Relaxed structures from a DFT study of an ordered monolayer of the phosphonic acid C12H27O3P (R-PO(OH)2 → RPO3H* + ½ H2, R = dodecyl) on bare Ru(0001)

They can include metastable forms, forms that only their symmetry keeps from distorting, and reference structures, such as a clean host or a free molecule. Many lattices were held, and may come from another functional. Learned potentials proposed many of the starting structures, and made any amorphous part.

A slab (24 C, 52 H, 6 O, 2 P and 28 Ru atoms), relaxed in rev-vdW-DF2 with the first 14 atoms held:
112
Lattice="-9.4395 2.3357 0 0 -4.6713 0 0 0 42" pbc="T T F"
Ru -5.394 -3.114 1
Ru -2.697 -3.114 1
Ru 0 -3.114 1
Ru -6.742 -0.779 1
Ru -4.045 -0.779 1
Ru -1.349 -0.779 1
Ru -8.091 1.557 1
Ru -1.349 -3.893 3.126
Ru -8.091 -1.557 3.126
Ru -5.394 -1.557 3.126
Ru -2.697 -1.557 3.126
Ru 0 -1.557 3.126
Ru -6.742 0.779 3.126
Ru -4.045 0.779 3.126
Ru -5.388 -3.116 5.288
Ru -2.704 -3.114 5.281
Ru -9.433 -0.782 5.262
Ru -6.74 -0.78 5.277
Ru -4.051 -0.775 5.295
Ru -1.349 -0.784 5.27
Ru -8.084 1.555 5.269
Ru -1.338 -3.893 7.3
Ru -8.09 -1.558 7.287
Ru -5.416 -1.564 7.342
Ru -2.698 -1.554 7.326
Ru -9.402 0.772 7.321
Ru -6.762 0.773 7.341
Ru -4.045 0.78 7.357
O -1.373 -3.943 9.432
O -9.34 0.919 9.461
O -4.071 0.901 9.548
O -5.636 -1.691 9.553
O -2.453 -1.579 9.633
H -2.238 -2.576 9.706
O -6.602 0.656 9.719
H -6.335 -0.335 9.776
P -1.134 -0.687 9.962
P -5.323 -3.095 10.083
H -9.234 -1.062 11.4
C -1.021 -0.49 11.738
C -5.281 -3.013 11.898
H -8.329 -2.501 11.864
H -4.04 -1.24 11.936
C -9.255 -1.939 12.075
H -1.96 -0.013 12.066
H -6.242 -2.559 12.2
H -0.955 -1.473 12.233
H -3.161 -2.73 12.254
H -5.284 0.623 12.286
C -4.108 -2.204 12.473
H -8.157 0.338 13.229
C -9.294 -1.48 13.525
H -0.821 -3.307 13.716
H -7.186 -1.045 13.736
C -8.157 -0.54 13.904
C -4.231 -1.953 13.983
H -3.045 -0.148 13.975
H -9.288 -2.358 14.199
H -5.197 -1.452 14.188
H -2.127 -1.6 14.373
H -4.277 -2.919 14.522
C -3.096 -1.094 14.548
H -7.113 1.74 15.152
C -8.257 -0.089 15.356
H -9.234 0.411 15.512
H -6.161 0.34 15.651
C -7.137 0.842 15.8
H -2.051 -3.609 15.909
H -8.275 -0.978 16.014
C -3.222 -0.754 16.035
H -4.192 -0.251 16.217
H -1.119 -0.36 16.377
C -2.09 0.149 16.535
H -3.251 -1.684 16.634
H -6.119 -1.589 17.117
C -7.28 1.26 17.26
H -8.257 1.762 17.399
H -5.189 -3.002 17.619
C -6.165 -2.495 17.752
H -1.046 -2.302 17.851
H -7.32 0.356 17.898
C -2.215 -4.12 18.005
H -3.185 -3.611 18.165
H -0.113 -3.716 18.343
C -1.086 -3.207 18.488
H -2.248 -0.358 18.636
H -5.155 -0.28 19.102
C -6.336 -2.091 19.214
H -7.312 -1.581 19.336
H -4.249 -1.703 19.619
C -5.223 -1.187 19.735
H -6.398 -3 19.842
H -0.04 -0.986 19.828
C -1.228 -2.796 19.954
H -2.197 -2.278 20.095
H -8.571 -0.076 20.335
C -0.103 -1.894 20.46
H -1.282 -3.703 20.585
H -4.178 1.023 21.092
C -5.411 -0.775 21.195
H -6.38 -0.252 21.296
H -3.32 -0.415 21.68
C -4.284 0.117 21.711
H -8.454 -2.039 21.824
H -5.491 -1.68 21.824
C -0.273 -1.484 21.925
H -1.233 -0.949 22.04
H -7.613 1.189 22.426
C -8.574 1.729 22.444
H -0.359 -2.393 22.549
H -4.456 0.436 22.751
H -8.753 2.054 23.481

A slab (24 C, 52 H, 6 O, 2 P and 28 Ru atoms), relaxed in rev-vdW-DF2 with the first 14 atoms held:
112
Lattice="-9.4395 2.3357 0 0 -4.6713 0 0 0 42" pbc="T T F"
Ru -5.394 -3.114 1
Ru -2.697 -3.114 1
Ru 0 -3.114 1
Ru -6.742 -0.779 1
Ru -4.045 -0.779 1
Ru -1.349 -0.779 1
Ru -8.091 1.557 1
Ru -1.349 -3.893 3.126
Ru -8.091 -1.557 3.126
Ru -5.394 -1.557 3.126
Ru -2.697 -1.557 3.126
Ru 0 -1.557 3.126
Ru -6.742 0.779 3.126
Ru -4.045 0.779 3.126
Ru -5.39 -3.118 5.284
Ru -2.698 -3.116 5.291
Ru -9.435 -0.786 5.269
Ru -6.74 -0.782 5.275
Ru -4.046 -0.779 5.288
Ru -1.355 -0.779 5.272
Ru -8.081 1.558 5.262
Ru -1.323 -3.896 7.332
Ru -8.083 -1.559 7.287
Ru -5.407 -1.574 7.338
Ru -2.684 -1.555 7.34
Ru -9.417 0.79 7.306
Ru -6.77 0.766 7.341
Ru -4.044 0.768 7.341
O -1.167 -3.783 9.462
O -5.379 -1.71 9.535
O -2.537 -1.581 9.474
O -0.012 -1.495 9.553
O -6.863 0.829 9.601
O -4.301 0.659 9.689
H -4.499 -0.338 9.757
H -8.497 0.639 9.811
P -1.33 -2.36 9.973
P -5.598 -3.121 10.071
C -1.399 -2.422 11.773
H -6.946 -1.303 11.817
C -5.6 -3.004 11.874
H -2.615 -0.644 11.911
H -2.153 -3.204 11.968
H -4.66 -2.489 12.147
H -0.439 -2.815 12.154
H -7.732 1.847 12.249
H -5.552 0.65 12.303
C -6.813 -2.229 12.409
C -1.806 -1.131 12.486
H -0.959 -0.424 12.493
H -3.102 -2.164 13.856
C -6.662 -1.878 13.889
C -2.275 -1.431 13.91
H -8.012 -0.186 13.85
H -5.736 -1.283 14.024
H -3.518 0.327 14.153
H -8.769 -1.702 14.365
H -6.513 -2.805 14.479
H -1.464 -1.942 14.462
C -7.844 -1.097 14.461
C -2.751 -0.232 14.725
H -1.914 -4.197 14.887
H -4.187 -1.347 15.882
C -7.644 -0.695 15.922
H -9.002 0.99 15.885
H -6.719 -0.09 16.008
C -3.332 -0.669 16.068
H -0.299 -2.855 16.442
H -7.469 -1.603 16.533
C -8.816 0.092 16.508
H -4.522 1.102 16.463
H -2.58 -1.281 16.6
C -3.789 0.459 16.991
H -2.931 -3.557 17.236
H -0.538 -0.146 17.901
H -5.29 -0.704 18.015
C -8.596 0.522 17.957
H -7.674 1.134 18.02
C -4.412 -0.081 18.276
H -1.242 -1.65 18.509
C -0.328 -1.026 18.543
H -8.407 -0.374 18.582
H -5.538 -2.977 18.811
H -3.694 -0.771 18.76
C -4.839 0.98 19.289
H -3.958 -3.095 19.597
H -1.49 -3.58 19.942
H -8.619 -2.264 20.009
C -0.088 -0.561 19.978
H -6.372 -0.239 20.193
C -5.5 0.361 20.519
H -2.17 -0.417 20.562
C -1.26 0.214 20.58
H -9.304 0.896 20.615
H -4.799 -0.362 20.981
H -6.645 -2.575 21.119
C -5.954 1.364 21.577
H -5.086 -2.723 21.934
C -0.997 -3.991 22.011
H -0.088 -3.358 22.022
H -2.434 -2.348 22.004
H -7.511 0.115 22.394
C -2.167 -3.223 22.622
H -0.76 -0.198 22.639
H -3.062 -3.863 22.696
C -6.64 0.688 22.764
H -5.953 -0.061 23.2
H -7.796 -2.263 23.446
H -1.929 -2.859 23.633
C -7.094 1.662 23.85
H -6.236 -2.46 24.273
H -7.596 1.138 24.677

A slab (24 C, 52 H, 6 O, 2 P and 28 Ru atoms), relaxed in rev-vdW-DF2 with the first 14 atoms held:
112
Lattice="-9.4395 2.3357 0 0 -4.6713 0 0 0 42" pbc="T T F"
Ru -5.394 -3.114 1
Ru -2.697 -3.114 1
Ru 0 -3.114 1
Ru -6.742 -0.779 1
Ru -4.045 -0.779 1
Ru -1.349 -0.779 1
Ru -8.091 1.557 1
Ru -1.349 -3.893 3.126
Ru -8.091 -1.557 3.126
Ru -5.394 -1.557 3.126
Ru -2.697 -1.557 3.126
Ru 0 -1.557 3.126
Ru -6.742 0.779 3.126
Ru -4.045 0.779 3.126
Ru -5.393 -3.116 5.272
Ru -2.691 -3.125 5.268
Ru -9.438 -0.779 5.298
Ru -6.745 -0.781 5.283
Ru -4.05 -0.779 5.264
Ru -1.339 -0.777 5.28
Ru -8.091 1.56 5.291
Ru -8.085 -1.557 7.347
Ru -5.364 -1.558 7.34
Ru -2.714 -1.578 7.302
Ru -6.732 0.78 7.327
Ru -4.046 0.781 7.283
Ru -1.368 -3.901 7.358
Ru -0.004 -1.563 7.353
O -1.523 -4.014 9.546
O -2.705 -1.611 9.501
O -0.156 -1.54 9.486
O -6.775 0.744 9.488
O -5.213 -1.315 9.61
H -3.651 -1.317 9.742
H -7.46 -2.583 9.797
O -7.735 -1.588 9.804
P -1.381 -0.79 9.99
P -6.486 -0.623 10.108
C -1.463 -1.013 11.784
H -1.538 -2.112 11.895
C -6.359 -0.284 11.886
H -5.969 0.75 11.895
H -8.787 1.793 11.994
H -4.63 -1.593 12.135
H -2.414 -0.584 12.148
H -7.383 -0.235 12.296
C -0.275 -0.474 12.592
C -5.442 -1.164 12.75
H -0.428 -4.071 12.794
H -6.006 -2.021 13.158
H -4.202 0.453 13.452
H -9.214 0.063 13.669
C -0.091 -1.239 13.907
C -4.838 -0.341 13.894
H -7.608 -2.66 14.293
H -3.287 -1.781 14.369
H -1.064 -1.336 14.422
H -5.648 0.192 14.43
C -4.018 -1.142 14.902
C -8.517 1.726 14.86
H -8.93 -2.001 15.264
H -4.683 -1.839 15.448
H -2.543 0.375 15.357
H -7.62 -0.097 15.6
C -3.282 -0.247 15.903
C -8.105 0.809 16.013
H -6.312 -2.742 16.443
H -3.999 0.468 16.352
H -9.008 0.452 16.547
H -1.923 -1.795 16.58
C -2.577 -1.017 17.019
C -7.159 1.485 17.003
H -0.974 -4.273 17.36
H -7.679 -2.335 17.483
H -3.334 -1.565 17.614
H -6.045 -0.275 17.597
C -1.754 -0.125 17.95
C -6.601 0.553 18.079
H -2.404 -4 18.365
H -4.88 -2.883 18.503
H -7.437 0.078 18.631
H -0.455 -1.694 18.688
C -1.095 -0.889 19.099
C -5.686 1.277 19.067
H -8.92 -1.823 19.436
H -6.257 -2.589 19.569
H -4.463 -0.422 19.622
H -1.879 -1.402 19.69
C -0.262 -0.004 20.028
C -5.057 0.368 20.122
H -0.903 -3.874 20.444
H -3.375 -3.013 20.555
H -5.858 -0.16 20.676
H -8.418 0.746 20.751
C -4.171 -3.548 21.113
C -9.041 1.56 21.171
H -7.415 -1.721 21.476
H -4.768 -2.762 21.613
H -2.923 -0.553 21.668
H -0.384 -1.275 21.776
C -8.182 -2.238 22.086
C -3.525 0.226 22.17
H -8.808 -1.44 22.524
H -1.848 -3.126 22.627
H -4.318 -0.313 22.723
H -6.841 0.86 22.79
C -2.65 -3.67 23.155
C -7.5 1.642 23.203
H -3.242 -2.925 23.712
H -6.888 -2.378 23.846
H -8.244 1.143 23.845
H -2.173 0.333 23.89

A slab (12 C, 26 H, 3 O, 1 P and 16 Ru atoms), relaxed in rev-vdW-DF2 with the first 8 atoms held:
58
Lattice="-5.394 0 0 0 -4.6713 0 0 0 42" pbc="T T F"
Ru -2.697 -3.114 1
Ru 0 -3.114 1
Ru -4.045 -0.779 1
Ru -1.349 -0.779 1
Ru -4.045 -3.893 3.126
Ru -1.349 -3.893 3.126
Ru -2.697 -1.557 3.126
Ru 0 -1.557 3.126
Ru -2.702 -3.128 5.28
Ru 0 -3.113 5.271
Ru -4.05 -0.784 5.268
Ru -1.341 -0.785 5.268
Ru -4.073 -3.906 7.344
Ru -1.33 -3.896 7.337
Ru -5.386 -1.566 7.298
Ru -2.684 -1.568 7.322
O -4.115 -4.089 9.502
O -2.522 -1.474 9.499
O -1.572 -3.822 9.734
H -1.844 -2.831 9.772
P -2.86 -0.079 10.046
H -4.536 -1.776 11.51
C -3.002 -0.26 11.836
H -5.147 -0.229 12.107
C -4.321 -0.954 12.222
H -2.132 -0.857 12.16
H -2.917 -3.94 12.315
H -0.633 -2.764 13.317
C -4.289 -1.517 13.644
H -3.52 -2.312 13.702
C -0.242 -2.081 14.099
H -0.975 -1.254 14.179
H -3.96 -0.733 14.354
H -2.008 -3.939 15.125
H -4.88 -3.686 15.336
C -0.177 -2.827 15.432
C -1.539 -3.321 15.918
H -2.213 -2.455 16.065
H -5.124 -2.168 16.203
H -3.333 -0.524 16.923
H -0.813 -0.343 17.054
C -1.467 -4.135 17.21
C -2.833 -4.6 17.714
H -3.483 -3.719 17.883
H -0.973 -3.531 17.997
H -4.63 -1.813 18.731
H -2.116 -1.644 18.823
C -2.758 -0.759 18.996
C -4.123 -1.212 19.512
H -4.767 -0.326 19.674
H -2.248 -0.169 19.783
H -0.556 -3.069 20.557
H -3.41 -2.914 20.64
C -4.049 -2.026 20.805
C -0.028 -2.463 21.314
H -0.665 -1.591 21.538
H -3.539 -1.426 21.582
H -5.344 -3.068 22.231

A slab (12 C, 26 H, 3 O, 1 P and 16 Ru atoms), relaxed in rev-vdW-DF2 with the first 8 atoms held:
58
Lattice="2.697 4.6713 0 -2.697 4.6713 0 0 0 42" pbc="T T F"
Ru 0 1.557 1
Ru -1.348 3.893 1
Ru 1.348 3.893 1
Ru 0 6.228 1
Ru 0 3.114 3.126
Ru -1.349 5.45 3.126
Ru 1.348 5.45 3.126
Ru 0 7.786 3.126
Ru -0.001 1.553 5.283
Ru -1.348 3.892 5.273
Ru 1.357 3.902 5.271
Ru -0.005 6.228 5.274
Ru 0.026 3.118 7.317
Ru -1.359 5.44 7.345
Ru 1.332 5.469 7.342
Ru -0.002 7.785 7.288
O -1.511 5.372 9.547
O 1.291 5.663 9.518
O 0.19 3.028 9.633
H -0.487 3.726 9.861
P -0.055 1.452 10.035
H -0.049 8.568 11.666
C -0.023 1.401 11.842
H -1.692 6.357 12.127
H -0.7 2.171 12.251
C 2.328 4.673 12.388
H 1.229 4.572 12.461
H -1.307 4.453 13.616
H 0.077 6.921 13.565
C -2.407 4.396 13.742
C -0.078 7.706 14.332
H 0.029 0.525 14.462
H 1.536 3.014 14.569
H -0.889 2.67 15.322
H 0.43 5.207 15.391
C 0.729 7.343 15.579
C 0.351 5.987 16.175
H 0.606 8.131 16.347
H -0.715 6.003 16.476
H -0.421 0.891 17.065
H 0.883 3.454 17.19
C 1.212 5.587 17.374
C 0.83 4.234 17.975
H 1.144 6.368 18.155
H -0.23 4.263 18.297
H 0.069 8.462 18.834
H -1.322 6.362 18.988
C 1.707 3.825 19.159
C 1.322 2.477 19.767
H 1.658 4.607 19.94
H 0.262 2.509 20.09
H 0.556 6.709 20.634
H -0.849 4.593 20.8
C -0.502 6.743 20.956
C -0.902 5.395 21.556
H -0.557 7.528 21.732
H -1.938 5.422 21.932
H -0.249 5.11 22.395

A slab (12 C, 26 H, 3 O, 1 P and 16 Ru atoms), relaxed in rev-vdW-DF2 with the first 8 atoms held:
58
Lattice="2.697 4.6713 0 -2.697 4.6713 0 0 0 42" pbc="T T F"
Ru 0 1.557 1
Ru -1.348 3.893 1
Ru 1.348 3.893 1
Ru 0 6.228 1
Ru 0 3.114 3.126
Ru -1.349 5.45 3.126
Ru 1.348 5.45 3.126
Ru 0 7.786 3.126
Ru 0 1.556 5.276
Ru -1.358 3.896 5.269
Ru 1.352 3.895 5.284
Ru 0.004 6.224 5.276
Ru -0.016 3.132 7.317
Ru -1.346 5.445 7.289
Ru -0.005 7.766 7.333
Ru 1.358 5.443 7.358
O -0.125 7.643 9.471
O -0.005 3.272 9.597
O 1.468 5.327 9.633
H -0.285 2.346 9.85
P 1.473 3.855 10.037
C 1.51 3.604 11.824
H 1.445 2.505 11.926
H -0.472 4.477 12.083
H -0.168 8.546 12.155
H 1.057 6.381 12.51
C 0.444 4.305 12.68
C 0.914 5.622 13.303
H 0.15 3.621 13.497
H 1.907 5.467 13.769
H -1.06 6.275 13.928
H 0.513 8.218 14.32
C -0.056 6.127 14.374
H -0.186 5.334 15.136
C 0.384 7.414 15.069
H -1.313 2.59 15.523
H 1.102 3.354 15.694
H -0.031 0.626 16.099
C -0.594 7.878 16.148
C 2.532 4.494 16.85
H -0.72 7.074 16.898
H -1.866 4.344 17.312
H 0.551 5.119 17.456
H -0.559 2.37 17.888
C 1.544 4.96 17.92
C -0.715 1.567 18.635
H 1.403 4.153 18.664
H 0.272 1.4 19.109
H 0.006 6.905 19.222
H -1.081 4.12 19.667
C 0.992 6.722 19.695
C -1.245 3.319 20.413
H 0.827 5.92 20.44
H -0.258 3.131 20.878
H 2.174 4.004 21.035
C 0.466 8.47 21.477
H -1.885 4.723 21.967
H 0.327 7.708 22.261

A slab (12 C, 26 H, 3 O, 1 P and 20 Ru atoms), relaxed in rev-vdW-DF2 with the first 10 atoms held:
62
Lattice="-6.7425 -2.3357 0 0 -4.6713 0 0 0 42" pbc="T T F"
Ru -4.045 -5.45 1
Ru -5.394 -3.114 1
Ru -2.697 -3.114 1
Ru 0 -3.114 1
Ru -1.349 -0.779 1
Ru -5.394 -6.228 3.126
Ru -4.045 -3.893 3.126
Ru -1.349 -3.893 3.126
Ru -2.697 -1.557 3.126
Ru 0 -1.557 3.126
Ru -6.74 -5.455 5.279
Ru -4.044 -5.454 5.275
Ru -5.396 -3.123 5.278
Ru -2.692 -3.121 5.27
Ru -1.347 -0.786 5.271
Ru -5.381 -6.242 7.332
Ru -1.378 -3.895 7.311
Ru -2.671 -1.559 7.307
Ru -4.001 -3.903 7.354
Ru -0.045 -1.565 7.369
O -5.204 -6.33 9.494
O -0.063 -1.37 9.551
O -4.25 -3.987 9.703
H -4.524 -4.978 9.758
P -5.531 -3.051 10.059
H -0.095 -3.484 11.659
C -5.521 -2.883 11.847
H -1.666 -0.737 11.927
H -4.512 -2.497 12.079
H -5.592 -3.885 12.302
C -6.61 -6.614 12.395
C -1.163 -4.976 12.813
H -2.421 -3.215 12.853
H -6.198 -6.106 13.286
H -3.945 -5.13 13.407
C -2.095 -4.011 13.549
H -0.916 -1.151 13.484
C -3.313 -4.67 14.193
H -1.516 -3.499 14.344
H -4.453 -2.835 14.396
H -2.979 -5.504 14.84
H -6 -4.795 14.871
C -4.148 -3.692 15.024
C -5.385 -4.321 15.661
H -6.6 -2.53 15.743
H -3.506 -3.264 15.819
H -5.077 -5.143 16.334
H -1.317 -2.185 16.283
C -6.263 -3.332 16.429
H -2.001 -4.577 17.122
C -0.737 -1.663 17.071
H -5.663 -2.828 17.213
H -3.434 -1.911 17.612
H -0.394 -2.454 17.765
C -1.662 -0.7 17.815
C -2.88 -1.399 18.421
H -4.197 -4.331 18.502
H -1.095 -4.857 18.615
H -2.537 -2.198 19.103
C -3.824 -5.129 19.166
H -4.698 -5.668 19.566
H -3.315 -4.643 20.014

A slab (12 C, 26 H, 3 O, 1 P and 20 Ru atoms), relaxed in rev-vdW-DF2 with the first 10 atoms held:
62
Lattice="-6.7425 -2.3357 0 0 -4.6713 0 0 0 42" pbc="T T F"
Ru -4.045 -5.45 1
Ru -5.394 -3.114 1
Ru -2.697 -3.114 1
Ru 0 -3.114 1
Ru -1.349 -0.779 1
Ru -5.394 -6.228 3.126
Ru -4.045 -3.893 3.126
Ru -1.349 -3.893 3.126
Ru -2.697 -1.557 3.126
Ru 0 -1.557 3.126
Ru -6.739 -5.457 5.276
Ru -4.043 -5.457 5.271
Ru -5.395 -3.12 5.276
Ru -2.696 -3.12 5.272
Ru -1.347 -0.781 5.278
Ru -4.005 -3.893 7.31
Ru -2.713 -1.555 7.312
Ru -0.016 -1.568 7.338
Ru -5.351 -6.238 7.354
Ru -1.392 -3.9 7.357
O -5.279 -6.042 9.488
O -0.142 -1.654 9.497
O -1.05 -3.967 9.914
H -0.769 -0.283 9.88
P -6.5 -5.357 10.092
H -4.882 -3.377 11.301
H -4.017 -4.888 11.555
C -6.158 -5.056 11.836
C -4.84 -4.269 11.956
H -0.266 -2.152 12.254
H -6.105 -6.019 12.376
H -3.224 -2.208 12.808
H -2.379 -3.728 13.11
C -4.522 -3.839 13.386
C -3.196 -3.082 13.488
H -5.339 -3.2 13.775
H -4.492 -4.728 14.048
H -1.578 -0.98 14.342
H -0.726 -2.495 14.68
C -2.877 -2.618 14.908
C -1.559 -1.852 15.027
H -3.702 -1.979 15.278
H -2.851 -3.496 15.583
H -6.711 -6.735 15.901
H -5.861 -3.577 16.24
C -1.268 -1.372 16.449
C -6.697 -2.938 16.584
H -2.104 -0.735 16.797
H -1.251 -2.245 17.131
H -5.094 -5.502 17.477
H -4.263 -2.355 17.809
C -6.415 -2.463 18.009
C -5.094 -6.38 18.154
H -0.504 -4.154 18.354
H -6.411 -3.338 18.689
H -3.448 -4.294 19.054
H -2.636 -1.155 19.447
C -4.812 -5.915 19.583
C -3.482 -5.174 19.719
H -5.64 -5.264 19.922
H -4.819 -2.12 20.257
H -3.315 -4.822 20.749

A slab (12 C, 26 H, 3 O, 1 P and 20 Ru atoms), relaxed in rev-vdW-DF2 with the first 10 atoms held:
62
Lattice="-6.7425 -2.3357 0 0 -4.6713 0 0 0 42" pbc="T T F"
Ru -4.045 -5.45 1
Ru -5.394 -3.114 1
Ru -2.697 -3.114 1
Ru 0 -3.114 1
Ru -1.349 -0.779 1
Ru -5.394 -6.228 3.126
Ru -4.045 -3.893 3.126
Ru -1.349 -3.893 3.126
Ru -2.697 -1.557 3.126
Ru 0 -1.557 3.126
Ru -4.052 -5.456 5.276
Ru -6.736 -5.449 5.282
Ru -5.395 -3.115 5.275
Ru -2.699 -3.12 5.27
Ru -1.344 -0.784 5.265
Ru -4.015 -3.893 7.338
Ru -1.34 -3.883 7.321
Ru -2.64 -1.56 7.31
Ru -0.038 -1.558 7.323
Ru -5.417 -6.232 7.386
O -3.691 -3.603 9.38
O -5.413 -6.329 9.571
H -5.692 -4.819 10.334
P -4.712 -2.856 10.254
O -5.789 -3.912 10.773
H -3.238 -1.351 11.228
H -2.369 -3.815 11.52
C -3.804 -2.198 11.661
C -2.836 -3.198 12.309
H -4.515 -1.769 12.389
H -1.166 -1.839 12.402
H -0.371 -4.18 12.98
H -3.395 -3.89 12.967
C -1.725 -2.496 13.094
H -5.731 -4.571 13.692
C -0.754 -3.479 13.749
H -2.165 -1.837 13.867
C -6.32 -5.131 14.445
H -1.301 -4.105 14.481
H -5.05 -2.22 14.507
H -3.614 -4.905 15.105
C -5.412 -6.104 15.198
H -6.703 -4.37 15.154
C -4.218 -5.43 15.872
H -6.01 -6.637 15.962
H -2.953 -2.516 15.958
H -1.548 -5.163 16.531
H -4.581 -4.64 16.557
C -3.317 -1.726 16.643
C -2.126 -1.035 17.305
H -0.822 -2.765 17.352
H -3.914 -2.25 17.416
H -6.183 -3.068 17.891
H -2.495 -4.931 18.004
C -1.188 -1.986 18.05
H -5.385 -5.32 18.749
C -6.736 -3.606 18.683
H -1.755 -2.525 18.835
C -5.781 -4.542 19.423
H -0.362 -0.491 19.375
H -4.922 -3.993 19.842
H -6.29 -5.054 20.255
